Calculated properties

Calculations on a surface Mo atom (bonded to 10 Mo, and to Ta of the adsorbate; level with the adsorbate-free surface's top heavy atom) beside intact adsorbed Ta(NtBu)(NEt2)3 on bare Mo(110) surface (adsorbate coverage of 0.65 per nm²) with r2SCAN on r2SCAN+rVV10 geometries yield a ground-state Bader charge of Mo of -0.13 e and a Bader charge on core-ionised Mo, counting the hole's positive charge of -0.59 e.